rVV10 gives C8H6N2O2Te4 (P-1) (+1% biaxial strain in the (010) plane) a density of states within about 0.4 eV of the Fermi level of 0.108 states/eV per atom, an energy relative to the unstrained cell of 0.231 meV/atom and a mean in-plane stress, positive in tension of 0.278 GPa.
r2SCAN predicts that As2Mo (C2/m) (+1.2% (001) biaxial strain) has a density of states within about 0.2 eV of the Fermi level of 0.367 states/eV per atom, an energy relative to the unstrained cell of 4.217 meV/atom and a mean in-plane stress, positive in tension of 3.229 GPa.
HSE06 predicts that LiRhSe2 (P-3m1) (4 GPa) has a lattice constant a of 3.695 Å, a lattice constant c of 5.685 Å, a density of 6.614 g/cm³, a mean distance to the nearest neighbour of 2.524 Å, a shortest distance from Se to its first shell of neighbours of 2.481 Å and a longest distance from Se to its first shell of neighbours of 2.653 Å.
RPA@r2SCAN gives ClLiO2 (Cmcm) (remark: doubtful: it includes the strain energy of another functional's geometry) a formation energy of -0.7 eV/atom.
MS0 predicts that MgSc2ZrO6 (R3) has a volume of 12 Å³/atom.
r2SCAN+rVV10 gives F5Pb2Tl (I4/mmm) (in the CsPb2F5 lattice) a bulk modulus of 30 GPa.
rVV10 predicts that C8H10ClN3O (P-1) (1 GPa) (remark: without LO-TO splitting) has a highest zone-center phonon of 3430 cm-1.
LDA gives Al2FeRh3 (P4/mmm) (-1.6% (001) biaxial strain) an energy relative to the unstrained cell of 5.712 meV/atom and a mean in-plane stress, positive in tension of -4.366 GPa.
BEEF-vdW predicts that Co2Rh2Ru3 (R-3m) has a density of states within about 0.2 eV of the Fermi level of 1.333 states/eV per atom, a spin polarisation near the Fermi level of -9.92 % and a largest spin moment on one atom of 1.565 μB.
optB88-vdW gives ReS3SeTi (R3m) (remark: doubtful: it includes the strain energy of another functional's geometry) a formation energy of -0.8 eV/atom.
PET-OMat-S (machine-learned potential) gives RhMn3Ag2 (Amm2) (remark: not the ground state) a formation energy of 0.2 eV/atom.
vdW-DF3-opt1 predicts that Co4Ge4Ta3 (Immm) has a density of states within about 0.4 eV of the Fermi level of 0.598 states/eV per atom.
rVV10 predicts that C14H4S12 (P-1) (+2.4% (010) biaxial strain) has a calculated band gap of 1.1 eV.
r2SCAN gives Ag3Al4Ir6Rh3 (Cm) (2 GPa) a density of states within about 0.4 eV of the Fermi level of 0.801 states/eV per atom.
PBEsol predicts that Ba2O4Si (P21/m) (-3.6% (100) biaxial strain) has an electron effective mass of 0.95 m_e.
r2SCAN predicts that Co5Ru4 (I4/mmm) has a magnetic moment of 1.4 μB/atom.